DFT results

Q: What does WC give for InGa₅P₃Sb₃ in P3m1 (using the InAl₅P₃Sb₃ cell parameters)?
A: The theoretical band gap is 0.00 eV.

Q: What does LDA give for Rb₂GeBr₃Cl₂I in P1 (Cm ordered phase, 40% dissimilar pairs)?
A: The theoretical band gap is 0.30 eV.

Q: What does B1WC give for BaSr₂MgTe₄ in P2/m?
A: The theoretical band gap is 2.22 eV.

Task: estimate the HSE06 result for AuCu2GeTe4 in I-42m (+2% biaxial strain in the (001) plane).
Answer: theoretical band gap 0.00 eV